Simulation summary

DFT (PBEsol) predicts that monoclinic lead oxide (PbO2) (C2/m, no. 12) (at p = 12 GPa) has a lowest optical phonon at the zone centre (negative if imaginary) of 49.52 cm⁻¹. DFT (r2SCAN) gives trigonal ordered In0.5Al0.5Sb (P3m1, no. 156) (under biaxial strain of -1.5% in the (0001) plane) a lowest optical phonon at the zone centre (negative if imaginary) of 39.76 cm⁻¹, a mean lattice thermal conductivity at 300 K of 16.50 W/(m K), a lattice thermal conductivity across the c axis at 300 K of 17.87 W/(m K), a lattice thermal conductivity along the c axis at 300 K of 13.76 W/(m K) and a mean lattice thermal conductivity at 300 K with a single isotope of each element of 16.67 W/(m K).